LuPt2Ge2 in I4/mmm | PBEsol+SOC | electronic density of states near the Fermi level (within about 0.4 eV) 0.520 states/eV per atom